DFT results

Crystal & Symmetry & System & measured & Theory & Remark & Result \\
\hline
antiperovskite Mn$_4$N & Pm$\bar{3}$m, No. 221 & Ag$_{Mn}$ center (12-fold site), 1 in 32 & - & r2SCAN & - & substitution energy E$_{sub}$ -0.5 eV \\
ordered W$_{0.5}$Mo$_{0.5}$Pt$_2$ & - & (110) thin film, about 8 Å thick, with V for the outermost Mo & - & PBEsol & - & mean nearest-neighbour distance 2.617 Å; height difference Δz between the highest and lowest atoms 5.770 Å; nearest-neighbour separation between a substitutional atom and the host film 2.566 Å \\
ZrTa$_3$Al$_2$C$_2$ & P3m1, No. 156 & - & - & MACE-MPA-0 (machine-learned potential) & - & ΔH$_f$ -0.6 eV atom⁻¹ \\
La$_2$PdAgGe$_2$ & P$\bar{6}$m2, No. 187 & V$_{La}$ (q = 0) center, 24-atom cell & - & HSE06 & - & N(E) within ~0.4 eV of E$_F$ 0.610 states/eV per atom \\
Mg6SnO8 & Fm-3m & - & - & optB86b-vdW+U & - & calculated largest energy gap near the Fermi level 4.055 eV; calculated HOMO-LUMO energy gap ΔE$_{HL}$ 4.055 eV \\
(0 1 0) ordered Ga$_{0.5}$Al$_{0.5}$N surface & Pna2$_1$, No. 33 & 12.6 Å film & - & PBEsol & - & calculated band gap 2.5 eV \\
ordered LaRuGe$_{0.5}$Si$_{0.5}$ & P4mm, No. 99 & Ru$_{i}$ (q = 0) center, 24-atom cell, from the pure elements & - & PBEsol & - & defect formation enthalpy ΔH$_f$ 1.2 eV \\
InVO$_4$-V & - & - & InVO4 (phase not stated): density = 4.61 g/cm³ (crystalline phase) & r2SCAN & - & lattice parameter a 4.745 Å; b-axis lattice constant 5.635 Å; unit cell dimension c 4.953 Å; D$_{calc}$ 5.766 g/cm^3; mean nearest-neighbour distance 1.839 Å; lattice parameter β (conventional cell) 92.22 ° \\
Fe4Al3B2 & P4/mmm & Si substituting for Al (next to 2 Al, 4 B and 8 Fe), 1 in 12 & - & LDA & - & N(E) within ~0.4 eV of E$_F$ 0.505 states/eV per atom \\
Cu$_2$RuPtZn & C2, No. 5 & - & - & PET-OMAD-S (machine-learned potential) & - & mean atomic volume 13 Å^3/atom \\
Al$_2$BP$_2$As & P3m1, No. 156 & - & - & r2SCAN & - & lattice parameter a 3.713 Å; unit cell dimension c 9.229 Å; D$_{calc}$ 3.039 g/cm^3; mean nearest-neighbour distance 2.190 Å; closest atom–atom distance 1.972 Å \\
La$_4$Cu$_2$O & I4/mmm, No. 139 & V$_{La}$ (q = 0) center (next to 1 Cu and 1 O), 35-atom cell, from the pure elements & - & BEEF-vdW & doubtful: it includes the strain energy of another functional's geometry & defect formation enthalpy ΔH$_f$ 1.6 eV \\
RuNiCuAl$_2$ & I4mm, No. 107 & - & - & HISS & - & calculated band gap 0.0 eV \\
ordered Ba$_2$VSe$_{2.5}$S$_{1.5}$ & P1, No. 1 & - & - & HSE06 & - & maximum spin magnetic moment on a single atom 1.068 Bohr magnetons \\
(1 0 0) PuCu$_2$Si$_2$ surface & I4/mmm, No. 139 & 7.9 Å film & - & LDA & not the ground state & net magnetization 1.1 μB/atom \\
Sr2Zn4Ga3Ge & C222 & neutral Ge-on-Ga antisite (4-fold site), 30-atom cell & - & mBEEF & - & N(E) within ~0.4 eV of E$_F$ 0.329 states/eV per atom \\